Computed values

Task: estimate the GGA-PBEsol result for Hf incorporated on the Ca sublattice (site 2 of 3) in ordered Sr0.375Ca0.625 in Cmmm (1-in-20 replacement).
Answer: substitution energy 2.4 eV

Q: What does r2SCAN+rVV10 give for Bi substituting for Fe in L12 FePd3 in Pm-3m (1 in 8) (remark: doubtful: it includes the strain energy of another functional's geometry)?
A: The substitution energy is -0.1 eV.

Task: estimate the mBEEF result for Ta substituting for Y (20-fold site) in YCuAl2 in C2/m (1 in 9) (remark: doubtful: it includes the strain energy of another functional's geometry).
Answer: substitution energy 3.0 eV

Q: What does GGA-PBEsol give for Cl incorporated on the B sublattice (9-fold site) in Ta3B4 in Immm (1-in-20 replacement)?
A: The substitution energy is 6.0 eV.

Q: What does r²SCAN give for Zn incorporated on the Co sublattice in MgIrCoAl in F-43m (1-in-8 replacement)?
A: The substitution energy is -0.5 eV.

Task: estimate the r2SCAN+rVV10 result for Ga incorporated on the B sublattice (site 1 of 2) in InAl3B2As6 in P1 (1-in-8 replacement) (remark: doubtful: it includes the strain energy of another functional's geometry).
Answer: substitution energy -2.4 eV

Task: estimate the GGA-PBEsol result for Ca incorporated on the Yb sublattice (9-fold site) in Yb5Ag3 in Fmmm (1-in-20 replacement) (remark: doubtful).
Answer: substitution energy 0.0 eV

Task: estimate the r²SCAN result for Zn incorporated on the Cu sublattice in TiCo4Cu in F-43m (1-in-4 replacement) (remark: doubtful: it includes the strain energy of another functional's geometry).
Answer: substitution energy -0.4 eV

Q: What does WC give for Mn incorporated on the Pd sublattice in pyrite-type palladium diselenide (1-in-8 replacement) (remark: doubtful: it includes the strain energy of another functional's geometry)?
A: The substitution energy is -0.4 eV.

Task: estimate the WC result for Al incorporated on the Sn sublattice in AgCu4Sn in F-43m (1-in-4 replacement) (remark: doubtful: it includes the strain energy of another functional's geometry).
Answer: substitution energy -0.3 eV

Task: estimate the optB88-vdW result for Ag incorporated on the Pt sublattice in Sr6RhPt in P-31c (1-in-4 replacement).
Answer: substitution energy 1.6 eV

Task: estimate the r²SCAN result for B substituting for N in CaNiN in P42/mmc (1 in 8).
Answer: substitution energy 2.5 eV

Q: What does r2SCAN+D3(BJ) give for P incorporated on the S sublattice (3-fold site) in Bi3S4 in R-3m (1-in-16 replacement)?
A: The substitution energy is 0.6 eV.

Q: What does LDA give for As incorporated on the Sb sublattice (4-fold site) in Ca2IrNi4Sb3 in C222 (1-in-9 replacement) (remark: doubtful: it includes the strain energy of another functional's geometry)?
A: The substitution energy is -0.3 eV.

Task: estimate the SOGGA result for Sn incorporated on the Ga sublattice (site 1 of 2) in In2Ga3AlAs6 in P2 (1-in-6 replacement) (remark: doubtful).
Answer: substitution energy 1.0 eV

Q: What does r²SCAN give for Br incorporated on the Te sublattice (site 1 of 2) in Sc4AsTe3 in I4/mmm (1-in-12 replacement)?
A: The substitution energy is 0.4 eV.

Task: estimate the GGA-PBEsol result for Sn incorporated on the In sublattice in Pd5InSe in P4/mmm (1-in-4 replacement).
Answer: substitution energy 0.0 eV

Task: estimate the PET-MAD-S 1.6 (machine-learned potential) result for Sb incorporated on the Ge sublattice (site 6 of 7) in Ge7S2Se2Te3 in Cm (1-in-28 replacement).
Answer: substitution energy 0.4 eV

Task: estimate the WC result for Cs substituting for Rb in Rb2HfF6 in P-3m1 (1 in 6) (remark: doubtful: it includes the strain energy of another functional's geometry).
Answer: substitution energy -0.1 eV

Q: What does PET-OMat-S (machine-learned potential) give for W incorporated on the Cu sublattice in 3R β-CuCNS in R3m (1-in-8 replacement)?
A: The substitution energy is 3.8 eV.

Task: estimate the GGA-PBEsol result for Ti substituting for Zr (next to 5 Rh and 3 Ru) in Zr3RuRh2 in P-3m1 (1 in 18).
Answer: substitution energy 0.2 eV

Q: What does r2SCAN+SOC give for Nb incorporated on the Ta sublattice (next to 5 Ta and 3 W) in Ta4W3 in R-3m (1-in-16 replacement)?
A: The substitution energy is 0.0 eV.

Q: What does LDA give for Br incorporated on the Cl sublattice in CuH3NCl in I213 (1-in-8 replacement) (remark: doubtful: it includes the strain energy of another functional's geometry)?
A: The substitution energy is 0.3 eV.

Q: What does LDA give for Bi substituting for Te (site 1 of 3) in MgTe in R3m (1 in 21) (remark: doubtful: it includes the strain energy of another functional's geometry)?
A: The substitution energy is 2.7 eV.